First-principles data

Formula & Functional & r(Sn-H), leaving ligand, reactant geometry [Å] & Total bond order to the leaving ligand (Wiberg-Mayer analysis) & Compliance-based force constant of the bond that breaks [N/m] & Atoms-in-molecules (AIM) charge on the leaving ligand in the reactant [e] & Vertical electronic dissociation energy (unrelaxed fragments) [kJ mol⁻¹] \\
\hline
gas-phase reaction SnHBr3 → SnBr3 + H & PBE0-D3(BJ) & 1.698 & 0.86 & 228 & -0.27 & 280 \\